According to DFT (r2SCAN), WSi$_2$ (space group I4/mmm, #139) (C11b structure, in biaxial tension in (001), equal strains in the plane, free along its normal) (remark: past the first instability in r2SCAN) has a length of the most stretched Si–Si bond at 14% biaxial strain of 2.904 Å, a length of the most stretched Si–Si bond at 16% biaxial strain of 2.944 Å and a length of the most stretched Si–Si bond at 18% biaxial strain of 2.984 Å.

According to DFT (r2SCAN), CoSi$_2$ (space group Fm$\bar{3}$m, #225) (fluorite-type structure, under a constant hydrostatic pressure of 4 GPa, in tension along [111], other stresses relaxed, stress and strain counted from the hydrostatic state) has a length of the most stretched Si–Si bond at 0% tensile strain of 2.639 Å, a length of the most stretched Si–Si bond at 1% tensile strain of 2.657 Å, a length of the most stretched Si–Si bond at 2.5% tensile strain of 2.685 Å, a length of the most stretched Si–Si bond at 5% tensile strain of 2.735 Å, a length of the most stretched Si–Si bond at 7.5% tensile strain of 2.795 Å and a length of the most stretched Si–Si bond at 8.8% tensile strain of 2.826 Å.

According to DFT (r2SCAN), Si (space group Fd-3m) (under a constant hydrostatic tension of 2 GPa, in shear on (111) along [11-2], other stresses relaxed, stress and strain counted from the hydrostatic state) has an interatomic distance of the Si-Si neighbours stretched most by the load at 17.5% strain in shear of 2.398 Å, an interatomic distance of the Si-Si neighbours stretched most by the load at 21% strain in shear of 2.406 Å, an interatomic distance of the Si-Si neighbours stretched most by the load at 24.5% strain in shear of 2.414 Å, an interatomic distance of the Si-Si neighbours stretched most by the load at 28% strain in shear of 2.423 Å, an interatomic distance of the Si-Si neighbours stretched most by the load at 31.5% strain in shear of 2.431 Å and an interatomic distance of the Si-Si neighbours stretched most by the load at 35% strain in shear of 2.440 Å.

According to DFT (r2SCAN), MoSi2 (space group I4/mmm) (C11b structure, in tension along [100], other stresses relaxed) has a length of the most stretched Si–Si bond at 0% tensile strain of 2.628 Å, a length of the most stretched Si–Si bond at 1% tensile strain of 2.635 Å, a length of the most stretched Si–Si bond at 2.5% tensile strain of 2.646 Å, a length of the most stretched Si–Si bond at 5% tensile strain of 2.666 Å, a length of the most stretched Si–Si bond at 7.5% tensile strain of 2.686 Å and a length of the most stretched Si–Si bond at 10% tensile strain of 2.708 Å.